Formula; Space group; Method; Remark; Result
cubic FeRuIrGa; #216; r²SCAN; metallic, and in good metals electrons carry most of the heat; "K/G 2.06; longitudinal acoustic velocity 5.62 km s⁻¹; transverse speed of sound 3.05 km s⁻¹; average sound velocity 3.41 km s⁻¹; T_Debye 427 K; lower limit of lattice thermal conductivity 1.2 W m⁻¹ K⁻¹"
triclinic C13H17NO2Se; #2; r²SCAN+rVV10; -; conduction-band effective mass 5.60 m₀
triclinic NH4Ge3O4(BO4); #2; r²SCAN + SOC; -; "SOC-induced valence-band spin splitting 0.00 meV; α (VB spin splitting) 0.00 eV Å; spin splitting of the conduction band 0.00 meV; spin-splitting parameter α of the conduction band 0.00 eV Å"
monoclinic Hg2P2Se6; #15; r²SCAN+rVV10; -; conduction-band effective mass 0.40 m₀
trigonal La2YSe3; #164; r²SCAN+rVV10; -; "imaginary part of the dielectric constant due to interband transitions at 3 eV 1.4; imaginary part of the dielectric constant due to interband transitions at 5 eV 6.9"
tetragonal Y2CoRhB2N2; #115; r²SCAN; -; "B 2p electron count per atom (filled states) 2.2; band center ε_2p − EF of occupied B states -4.48 eV; N 2p electron count per atom (filled states) 4.1; band center ε_2p − EF of occupied N states -4.52 eV"
monoclinic C2H8Cl3MnN; #14; r²SCAN+rVV10; -; "ΔE_hull 57 meV atom⁻¹; cohesive energy (E_coh) 3.73 eV atom⁻¹; theoretical density 1.97 g/cm³"
SrZn2Ga3; P6/mmm; r²SCAN; -; "imaginary part of the dielectric constant due to interband transitions at 0.5 eV 83; imaginary part of the dielectric constant due to interband transitions at 0.75 eV 46; imaginary part of the dielectric constant due to interband transitions at 1 eV 35; imaginary part of the dielectric constant due to interband transitions at 1.25 eV 27; imaginary part of the dielectric constant due to interband transitions at 1.5 eV 25; imaginary part of the dielectric constant due to interband transitions at 2 eV 20"
rhombohedral Ca3Ni6PdPt2; #166; r²SCAN; -; calculated SOC-corrected band gap 0.00 eV
rhombohedral BaMg2Ag; #160; r²SCAN; -; "reflectivity at 450 nm 47 %; reflectivity at 550 nm 48 %; reflectivity at 633 nm 70 %; reflectivity at 650 nm 71 %"
LaRhIn2; Cmcm; r²SCAN; -; "shear modulus 28.1 GPa; Young's modulus of elasticity 75.6 GPa; Poisson's ratio 0.34; theoretical density 8.42 g/cm³; bulk modulus 80.8 GPa; A^U 2.6"
tetragonal Li2BaZrS4; #121; r²SCAN shifted to the HSE06 gap; -; "n(E ⊥ c) at 589 nm 2.29; real part of the refractive index for E ∥ c at 589 nm 2.31"
tetragonal Sc2CoCu; #123; r²SCAN; -; "Sc 3d electron count per atom (filled states) 2.0; band center ε_3d − EF of occupied Sc states -1.86 eV; Co 3d electron count per atom (filled states) 7.9; band center ε_3d − EF of occupied Co states -1.94 eV; Cu 3d electron count per atom (filled states) 9.7; band center ε_3d − EF of occupied Cu states -3.34 eV"
monoclinic K3NaAg2P2; #6; r²SCAN+rVV10; -; "n-type DOS effective mass 0.43 m₀; effective density of states at the conduction band edge at room temperature 7e+18 cm⁻³; energy offset of the second conduction band from the first 0.38 eV; effective mass of a hole (m*h) 2.1 m₀; mdh* 2.0 m₀; effective valence band density of states (300 K) 7.2e+19 cm⁻³"
triclinic Fe2TiV3(PO4)6; #1; r²SCAN+U; -; "P 3p electron count per atom (filled states) 1.0; barycentre of the filled part of the P 3p band referenced to the valence band edge Ev -7.06 eV; O 2p electron count per atom (filled states) 5.0; barycentre of the filled part of the O 2p band referenced to the valence band edge Ev -4.84 eV"
rhombohedral Zr2FeZn3; #166; r²SCAN; -; "Zr 4d electron count per atom (filled states) 3.4; band center ε_4d − EF of occupied Zr states -1.64 eV; Fe 3d electron count per atom (filled states) 6.7; band center ε_3d − EF of occupied Fe states -2.62 eV; Zn 3d electron count per atom (filled states) 9.9; band center ε_3d − EF of occupied Zn states -7.24 eV"
tetragonal NaTl2TiF6; #139; r²SCAN+U; -; hole effective mass in the ab plane 14 m₀
tetragonal SrMg2V2O8; #110; r²SCAN; -; non-SOC r2SCAN band gap 3.99 eV
orthorhombic Ti5Ni6Zn; #71; r²SCAN; -; "reflectance dip wavelength 630 nm; reflectance at the dip minimum 42 %"
Hf2TiNi3PdAs4; Pm; r²SCAN; -; density of states at the Fermi level 0.11 per eV per atom
LaAuSi2; Cmcm; r²SCAN; -; "imaginary part of the dielectric constant due to interband transitions at 0.5 eV 66; imaginary part of the dielectric constant due to interband transitions at 0.75 eV 52; imaginary part of the dielectric constant due to interband transitions at 1 eV 38; imaginary part of the dielectric constant due to interband transitions at 1.25 eV 28; imaginary part of the dielectric constant due to interband transitions at 1.5 eV 22; imaginary part of the dielectric constant due to interband transitions at 2 eV 18"
orthorhombic Na3MoO3N; #31; r²SCAN; -; "magnitude of CQ(N) 1.08 MHz; highest nuclear quadrupole resonance frequency of nitrogen 0.859 MHz"
monoclinic Na3Fe2SnO6; #5; HSE; -; calculated band gap 1.90 eV
rhombohedral Rb2K2HgSb2; #166; r²SCAN+rVV10; -; "Sb 5s electron count per atom (filled states) 1.8; barycentre of the filled part of the Sb 5s band referenced to the valence band edge Ev -7.99 eV; Sb 5p electron count per atom (filled states) 4.6; barycentre of the filled part of the Sb 5p band referenced to the valence band edge Ev -0.74 eV"